Q: What does r2SCAN give for the Σ5 (310)[001] symmetric tilt CSL boundary in L1₂ Al3Sc with Sc substituted by S (substitutional at a Sc site 1.5 Å from the GB plane, one solute per 1.06 nm²) (remark: not checked against measurements; the solute relaxes over 1 Å off that site)?
A: The energy change on moving the solute from a substitutional site in bulk Al3Sc to the segregation site is -1.68 eV.